| Formula | Symmetry | Case | Functional | Result | lab value |
|---|---|---|---|---|---|
| cuprite red copper oxide | - | nickel dopant on a copper site (Ni_Cu), 1-in-16 replacement | GGA-PBEsol | substitution energy 0.5 eV | - |
| In4AlP3As2 | Cm | (010) surface, 8.3 Å film | LDA | electron affinity 4.2 eV | - |
| ZrO₂ (zirconium(IV) oxide) | - | (100) thin film, ~8 Å thick, outermost O replaced by S | GGA-PBEsol | mean distance to the nearest neighbour 2.125 Å; height between the outermost atoms 8.371 Å; distance from a replaced site to the nearest atom of the rest of the film 2.420 Å | - |
| PtNiAl3 | - | (11-20) film, about 8 Å thick, with Ru for the outermost Al | GGA-PBE | mean distance to the nearest neighbour 2.427 Å; height between the outermost atoms 6.202 Å; distance from a replaced site to the nearest atom of the rest of the film 2.427 Å | - |
| ordered Ta₀.₄Nb₀.₆N | Amm2, #38 | - | GGA-PBE | lattice constant a 2.889 Å; lattice constant b 14.79 Å; lattice constant c 5.122 Å | - |
| L10 NiZn | P4/mmm | (110) surface, 11.5 Å film | GGA-PBE | work function 4.5 eV | - |
| NbMo₂S₆ | Cm, #8 | - | PBE+D3(BJ) | lattice constant a 5.561 Å; lattice constant b 9.632 Å; lattice constant c 6.108 Å; density 5.083 g/cm³; mean distance to the nearest neighbour 2.407 Å; β of the conventional cell 107.6 ° | - |
| TiPdSi₂ | P2₁/m, #11 | tin dopant on a silicon site (Sn_Si) (9-fold site), 12.5% Sn doping | GGA-PBE | lattice constant a 4.896 Å; lattice constant b 3.705 Å; lattice constant c 6.980 Å; mean distance from the doped site to its 9 nearest neighbours 2.796 Å; change in volume per atom 4.297 % | - |
| LaBr₂Cl | Pm, #6 | - | GGA-PBEsol | static dielectric constant 10 | - |
| GeBrI | P3m1, #156 | isolated sheet, 3 layers thick | r²SCAN | calculated band gap 1.8 eV | - |
| LiInTi₂O₆ | R3, #146 | aluminum dopant on an indium site (Al_In), 1-in-4 replacement | GGA-PBEsol | substitution energy -3.2 eV | - |
| Ba₂HF₃(112̄0) slab | R3m, #160 | t_film = 8.7 Å | PET-MAD-S 1.6 (machine-learned potential) | surface energy 0.5 J/m2 | - |
| fcc palladium | - | - | PET-OMat-S (machine-learned potential) | bulk modulus 159 GPa | bulk modulus = 184 GPa (fcc) |
| Si7C | P-43m | - | LDA | volume 17 Å³/atom | - |
| RbNaTe | F4̄3m, #216 | - | PBE+D3 | volume 43 Å³/atom | - |
| Ir₃SnO₈ | P2/m, #10 | neutral tin-on-iridium antisite (Sn_Ir) (site 2 of 2), supercell size: 24 atoms | r²SCAN | density of states within about 0.4 eV of the Fermi level 0.426 states/eV per atom | - |